{"formula": "Ba1 Cu1 Sr1 Zn1", "sg": "R3m", "case": "cell parameters taken from BaSrPtZn", "xc": "HSE12+SOC", "calculated band-gap energy [eV]": 0.0}
{"formula": "CaGa2S2Te2", "sg": "C2", "xc": "HISS", "calculated band-gap energy [eV]": 3.5}
{"formula": "As1 La2 P4 Sc3", "sg": "Imm2", "xc": "PBEsol", "remark": "without LO-TO splitting", "highest phonon wavenumber at q = 0 (without LO–TO splitting) [cm^-1]": 316}
{"formula": "CaScLiS3", "sg": "C2/m", "xc": "GAM", "mh* (harmonic average over directions) [m_e]": 0.687}